DFT results

## the aqueous cleavage of the Si-O bond of Si(OH)2F-OSi(OH)3 (a cluster model of SiO2) by acid hydrolysis with H3O⁺, no further explicit waters, etchant at 1 mol/L, associative path
LC-ωPBE-D3(BJ)/SMD//B3LYP-D4 results
remark: this method missed its lab check; the change with temperature is unreliable; with so few waters the barrier may be far off
per-bond log10 TST rate (rate in s⁻¹) for 1 M etchant at T = 80 °C: -1.5
per-bond log10 TST rate (rate in s⁻¹) for 1 M etchant at T = 160 °C: 0.2

## HF attack on a Ge(OH)3-OSiH3 cluster representing oxidized SiGe with Ge–O bond rupture in aqueous medium, extra explicit waters: 2, etchant: 1 M, mechanism: associative
ωB97M-V/C-PCM//B3LYP-D4 results
remark: this method missed its lab check; the change with temperature is unreliable
per-bond log10 TST rate (rate in s⁻¹) for 1 M etchant at T = 80 °C: 5.7

## the aqueous cleavage of the Si-N bond of Si(OH)3-N(CH3)SiH3 (a cluster model of SiCN) by HF2⁻, 3 further explicit waters, etchant at 1 mol/L, associative path
LC-ωPBE-D3(BJ)/SMD//B3LYP-D4 results
remark: this method missed its lab check; the change with temperature is unreliable; ωB97M-V's Si-N barriers are far below those from measured etch rates
per-bond log10 TST rate (rate in s⁻¹) for 1 M etchant at T = 80 °C: 2.8

## Ge–O bond cleavage in Ge(GeH3)3–OH (germanium cluster model) by HCl in aqueous solution, 3 extra explicit H2O, [preassociated etchant] = 1 M, direct route, no adduct
ωB97M-V/C-PCM//B3LYP-D4 results
remark: this method missed its lab check; the change with temperature is unreliable; a deeper minimum may come first, from which it would be higher
log10 k (Eyring, per bond, k in s⁻¹, 80 °C, 1 M preassociated etchant): 7.0

## cleavage of the Cd–S bond by HF in water for the Cd(OH)(H2O)2-SH cluster model of CdS, extra explicit waters: 3, etchant: 1 M, path: new group binds to the metal first
ωB97M-V/C-PCM//B3LYP-D4 results
remark: this method missed its lab check; the change with temperature is unreliable; the metal has fewer neighbors than in many solids, so may react far more easily than its film; the metal may hold too few waters; ωB97M-V's barriers on metals are below measured ones
per-bond log10 TST rate (rate in s⁻¹) for 1 M etchant at T = 80 °C: 2.3

## H3O⁺-promoted hydrolysis of the Si–N bond of the Si3N4 model cluster Si(NH2)3-NH2 in water, extra explicit waters: 6, etchant: 1 M, mechanism: associative
ωB97M-V/C-PCM//B3LYP-D4 results
remark: this method missed its lab check; the change with temperature is unreliable; ωB97M-V's Si-N barriers are far below those from measured etch rates
per-bond log10 TST rate (rate in s⁻¹) for 1 M etchant at T = 80 °C: 8.6
per-bond log10 TST rate (rate in s⁻¹) for 1 M etchant at T = 160 °C: 9.8

## the aqueous cleavage of the Si-Si bond of SiF-Si at a corner of a ten-atom cage cut from silicon and capped with H, as on a (111) face (a cluster model of silicon) by NH2O⁻, 3 further explicit waters, etchant at 1 mol/L, associative path
PBE0-D3(BJ)/SMD//B3LYP-D4 results
remark: this method missed its lab check; the change with temperature is unreliable
per-bond log10 TST rate (rate in s⁻¹) for 1 M etchant at T = 80 °C: 4.4

## water-induced Si–O bond scission in aqueous Si(GeH3)3-OH (a molecular model of SiGe), associative reaction in pure water with 3 more waters included explicitly
ωB97M-V/C-PCM//B3LYP-D4 results
remark: this method missed its lab check; the change with temperature is unreliable
log₁₀(k_TST/s⁻¹) per bond (pure H₂O, 80 °C): -1.6
log₁₀(k_TST/s⁻¹) per bond (pure H₂O, 160 °C): -0.5

## Si-H bond of SiH2(SiH3)-H, a cluster model of Si, cleaved in water by HF with H3O⁺, 3 extra explicit H2O, [preassociated etchant] = 1 M, direct route, no adduct
ωB97M-V/C-PCM//B3LYP-D4 results
remark: this method missed its lab check; the change with temperature is unreliable
log10 k (Eyring, per bond, k in s⁻¹, 80 °C, 1 M preassociated etchant): -4.8

## Si–O bond cleavage by aqueous F⁻ in the low-k organosilicate cluster model Si(CH3)(OH)2-OSiH3, 1 further explicit water, etchant at 1 mol/L, associative path
LC-ωPBE-D3(BJ)/SMD//B3LYP-D4 results
remark: this method missed its lab check; the change with temperature is unreliable; with so few waters the barrier may be far off
per-bond log10 TST rate (rate in s⁻¹) for 1 M etchant at T = 80 °C: 5.9

## Si–N bond cleavage by F⁻ in the silicon nitride cluster model Si(OH)3-NHSiH3 in aqueous solution, extra explicit waters: 4, etchant: 1 M, mechanism: associative
PBE0-D3(BJ)/SMD//B3LYP-D4 results
remark: this method missed its lab check; the change with temperature is unreliable; ωB97M-V's Si-N barriers are far below those from measured etch rates
per-bond log10 TST rate (rate in s⁻¹) for 1 M etchant at T = 80 °C: 2.9

## the aqueous cleavage of the Si-O bond of Si(CH3)(OH)2-OH (a cluster model of a low-k organosilicate) by acid hydrolysis with H3O⁺, 3 further explicit waters, etchant at 1 mol/L, associative path
ωB97M-V/C-PCM//B3LYP-D4 results
remark: this method missed its lab check; the change with temperature is unreliable; probably too high, as the hydronium must stay beside the bond
per-bond log10 TST rate (rate in s⁻¹) for 1 M etchant at T = 80 °C: 0.2
per-bond log10 TST rate (rate in s⁻¹) for 1 M etchant at T = 160 °C: 0.7